Simulation summary

formula	symmetry	method	result
Y3Rh4Zn intermetallic	No. 123	r²SCAN	Y 4d PDOS per atom integrated over occupied states 2.0; occupied Y 4d band center relative to the Fermi level -2.49 eV; Rh 4d PDOS per atom integrated over occupied states 8.5; occupied Rh 4d band center relative to the Fermi level -2.34 eV; Zn 3d PDOS per atom integrated over occupied states 10; occupied Zn 3d band center relative to the Fermi level -7.05 eV
scandium aluminum telluride Sc5Al2Te2	No. 64	r²SCAN	Sc 3d PDOS per atom integrated over occupied states 1.9; occupied Sc 3d band center relative to the Fermi level -1.70 eV; Al 3p PDOS per atom integrated over occupied states 2.7; occupied Al 3p band center relative to the Fermi level -1.91 eV; Te 5s PDOS per atom integrated over occupied states 1.7; occupied Te 5s band center relative to the Fermi level -12.56 eV
C20H32CoN6O12	No. 2	r²SCAN+rVV10	C 2p PDOS per atom integrated over occupied states 2.6; barycentre of the filled part of the C 2p band referenced to the valence band edge Ev -5.96 eV; O 2p PDOS per atom integrated over occupied states 4.7; barycentre of the filled part of the O 2p band referenced to the valence band edge Ev -4.78 eV
FeUO4	Pca21	r²SCAN+U	O 2p PDOS per atom integrated over occupied states 4.7; barycentre of the filled part of the O 2p band referenced to the valence band edge Ev -3.93 eV
ScNiCuIn intermetallic	No. 216	r²SCAN	In 5s PDOS per atom integrated over occupied states 1.2; occupied In 5s band center relative to the Fermi level -6.51 eV; In 5p PDOS per atom integrated over occupied states 2.9; occupied In 5p band center relative to the Fermi level -3.00 eV
thallium cadmium manganese chloride TlCdMnCl5	No. 15	r²SCAN+U+rVV10	Tl 6s PDOS per atom integrated over occupied states 2.0; barycentre of the filled part of the Tl 6s band referenced to the valence band edge Ev -2.77 eV; Tl 6p PDOS per atom integrated over occupied states 0.7; Cd 4d PDOS per atom integrated over occupied states 10; barycentre of the filled part of the Cd 4d band referenced to the valence band edge Ev -7.02 eV; Mn 3d PDOS per atom integrated over occupied states 5.2
BaCu2GeS4	No. 23	r²SCAN	Ba 5p PDOS per atom integrated over occupied states 6.0; barycentre of the filled part of the Ba 5p band referenced to the valence band edge Ev -13.37 eV; Cu 3d PDOS per atom integrated over occupied states 9.8; barycentre of the filled part of the Cu 3d band referenced to the valence band edge Ev -2.09 eV; Ge 4s PDOS per atom integrated over occupied states 1.2; barycentre of the filled part of the Ge 4s band referenced to the valence band edge Ev -11.07 eV
rubidium lead cerium sulfide Rb3Pb2CeS6	No. 12	r²SCAN+rVV10	Rb 4p PDOS per atom integrated over occupied states 6.0; occupied Rb 4p band center relative to the Fermi level -10.51 eV; Pb 6s PDOS per atom integrated over occupied states 1.8; occupied Pb 6s band center relative to the Fermi level -6.57 eV; Pb 6p PDOS per atom integrated over occupied states 1.6; Ce 5d PDOS per atom integrated over occupied states 2.1
KSrBe2(BO3)2F	P63/m	r²SCAN	K 3p PDOS per atom integrated over occupied states 6.0; barycentre of the filled part of the K 3p band referenced to the valence band edge Ev -11.20 eV; B 2p PDOS per atom integrated over occupied states 1.1; barycentre of the filled part of the B 2p band referenced to the valence band edge Ev -3.99 eV; O 2p PDOS per atom integrated over occupied states 5.0; barycentre of the filled part of the O 2p band referenced to the valence band edge Ev -2.32 eV
C7H15ClN2O	P21	r²SCAN+rVV10	C 2p PDOS per atom integrated over occupied states 2.9; barycentre of the filled part of the C 2p band referenced to the valence band edge Ev -4.76 eV; H 1s PDOS per atom integrated over occupied states 0.6; barycentre of the filled part of the H 1s band referenced to the valence band edge Ev -4.91 eV; O 2p PDOS per atom integrated over occupied states 4.8; barycentre of the filled part of the O 2p band referenced to the valence band edge Ev -3.13 eV
Y4IrAg intermetallic	No. 216	r²SCAN	Y 4d PDOS per atom integrated over occupied states 2.1; occupied Y 4d band center relative to the Fermi level -1.59 eV; Ir 5d PDOS per atom integrated over occupied states 8.1; occupied Ir 5d band center relative to the Fermi level -2.77 eV; Ag 4d PDOS per atom integrated over occupied states 9.8; occupied Ag 4d band center relative to the Fermi level -4.82 eV
La4IrPtAu2 intermetallic	No. 10	r²SCAN	La 5d PDOS per atom integrated over occupied states 2.0; occupied La 5d band center relative to the Fermi level -2.68 eV; La 4f PDOS per atom integrated over occupied states 0.2; occupied La 4f band center relative to the Fermi level -2.42 eV; Ir 5d PDOS per atom integrated over occupied states 8.1; occupied Ir 5d band center relative to the Fermi level -2.60 eV
Hf3Pt4Bi4 intermetallic	No. 121	r²SCAN	Bi 6p PDOS per atom integrated over occupied states 3.5; barycentre of the filled part of the Bi 6p band referenced to the valence band edge Ev -3.20 eV
sodium protactinium uranium telluride Na3PaU2Te6	No. 12	r²SCAN+rVV10	Te 5s PDOS per atom integrated over occupied states 1.7; occupied Te 5s band center relative to the Fermi level -11.64 eV; Te 5p PDOS per atom integrated over occupied states 4.6; occupied Te 5p band center relative to the Fermi level -3.27 eV
wurtzite lithium bromide	-	r²SCAN	Br 4p PDOS per atom integrated over occupied states 5.8; barycentre of the filled part of the Br 4p band referenced to the valence band edge Ev -0.94 eV
trithorium tetranitride	No. 166	r²SCAN	Th 6d PDOS per atom integrated over occupied states 1.8; barycentre of the filled part of the Th 6d band referenced to the valence band edge Ev -2.68 eV; Th 5f PDOS per atom integrated over occupied states 0.6; barycentre of the filled part of the Th 5f band referenced to the valence band edge Ev -1.69 eV; N 2p PDOS per atom integrated over occupied states 3.9; barycentre of the filled part of the N 2p band referenced to the valence band edge Ev -1.99 eV
SrCu4Ag intermetallic	No. 216	r²SCAN	Cu 3d PDOS per atom integrated over occupied states 9.8; occupied Cu 3d band center relative to the Fermi level -3.07 eV; Ag 4d PDOS per atom integrated over occupied states 9.9; occupied Ag 4d band center relative to the Fermi level -5.05 eV
Nb12PdGa3 intermetallic	No. 47	r²SCAN	Ga 4p PDOS per atom integrated over occupied states 2.3; occupied Ga 4p band center relative to the Fermi level -2.75 eV
TlHSeO4	No. 11	r²SCAN	Se 4p PDOS per atom integrated over occupied states 1.5; barycentre of the filled part of the Se 4p band referenced to the valence band edge Ev -5.46 eV; O 2p PDOS per atom integrated over occupied states 4.8; barycentre of the filled part of the O 2p band referenced to the valence band edge Ev -2.45 eV
C8H6Br2I3S6	No. 63	r²SCAN+rVV10	C 2p PDOS per atom integrated over occupied states 3.0; H 1s PDOS per atom integrated over occupied states 0.6; occupied H 1s band center relative to the Fermi level -6.69 eV; S 3p PDOS per atom integrated over occupied states 3.8; occupied S 3p band center relative to the Fermi level -5.31 eV; I 5p PDOS per atom integrated over occupied states 5.2
cesium potassium neptunium oxide CsK2NpO4	No. 12	r²SCAN+U	Np 5f PDOS per atom integrated over occupied states 3.7; barycentre of the filled part of the Np 5f band referenced to the valence band edge Ev -1.59 eV; O 2p PDOS per atom integrated over occupied states 4.8; barycentre of the filled part of the O 2p band referenced to the valence band edge Ev -2.72 eV
ThCr2Si2-type PrCo2Si2	I4/mmm	r²SCAN	Pr 5d PDOS per atom integrated over occupied states 2.4; occupied Pr 5d band center relative to the Fermi level -2.79 eV; Co 3d PDOS per atom integrated over occupied states 8.0; occupied Co 3d band center relative to the Fermi level -2.04 eV; Si 3p PDOS per atom integrated over occupied states 2.9; occupied Si 3p band center relative to the Fermi level -3.33 eV
tungsten nickel antimonide WNi9Sb2	No. 123	r²SCAN	W 5d PDOS per atom integrated over occupied states 5.0; occupied W 5d band center relative to the Fermi level -4.07 eV; Ni 3d PDOS per atom integrated over occupied states 8.9; occupied Ni 3d band center relative to the Fermi level -2.32 eV; Sb 5s PDOS per atom integrated over occupied states 1.6; occupied Sb 5s band center relative to the Fermi level -11.14 eV
calcium palladium fluoride CaPdF6	No. 163	r²SCAN	Pd 4d PDOS per atom integrated over occupied states 7.5; barycentre of the filled part of the Pd 4d band referenced to the valence band edge Ev -3.31 eV; F 2p PDOS per atom integrated over occupied states 5.6; barycentre of the filled part of the F 2p band referenced to the valence band edge Ev -2.55 eV